DFT-r2SCAN run on Ga₄V (Im3̄m, no. 229) finished: net magnetization = 0.17 Bohr magnetons per atom